Computed values

Sc$_9$In$_3$O$_2$ [P-3m1] by r2SCAN => elongation of the Wulff polyhedron 1, flatness of the Wulff construction 1, surface area fraction of the dominant form on the equilibrium crystal shape 42 %, average surface energy of the equilibrium crystal shape 1.227 J m-2, energy of formation for a particle 5 nanometres in size -1.063 eV atom⁻¹, equilibrium crystal shape (ECS) sphericity Ψ 0.93
BaGaGe [P6$_3$/mmc] by r2SCAN+rVV10 => elongation of the Wulff polyhedron 1.06, flatness of the Wulff construction 1, surface area fraction of the dominant form on the equilibrium crystal shape 96 %, average surface energy of the equilibrium crystal shape 0.66 J m-2, energy of formation for a particle 5 nanometres in size -0.515 eV atom⁻¹, equilibrium crystal shape (ECS) sphericity Ψ 0.90